## SnSi2N4 (space group P21/m)
MACE-MPA-0 (machine-learned potential) results
Hill shear modulus: 61.01 GPa
Young's modulus (Voigt–Reuss–Hill average): 163.3 GPa
Γ-point frequency of the computational cell's topmost phonon branch: 873.2 cm-1
Poisson's ratio (Hill): 0.339
Vickers hardness (empirical model): 9.212 GPa
longitudinal sound velocity v_l (polycrystalline): 7.586 km/s

## AlGaBa (space group P4/nmm)
GGA-PBEsol results
remark: without LO-TO splitting
top zone-centre optical mode: 266 cm-1

## L12 Al3Yb, (111) surface plane, d_slab = 9.7 Å
r2SCAN meta-GGA results
electron work function: 3.66 eV

## inverse Heusler GaFeMn2 (space group F-43m), (110) surface plane, d_slab = 4.0 Å
PBEsol+SOC results
electron work function: 4.61 eV

## Cu3Ir2 (space group R-3m), (10-11) surface plane, d_slab = 4.6 Å
HSE06 hybrid DFT results
DOS within ~0.2 eV of E_F: 0.526 states/eV per atom

## Zr2Co6B (space group Fm-3m)
r2SCAN meta-GGA results
DOS within ~0.4 eV of E_F: 0.392 states/eV per atom
spin polarization around the Fermi energy: -54.38 %
largest local spin magnetic moment μ_spin: 0.724 Bohr magnetons

## CaRbCl3 (space group R3c), (11-20) surface plane, d_slab = 11.3 Å
GGA-PBEsol results
electron affinity: 2.19 eV

## Ru3CoNiAl5 (space group P4mm)
MACE-MPA-0 (machine-learned potential) results
remark: without LO-TO splitting
top zone-centre optical mode: 352 cm-1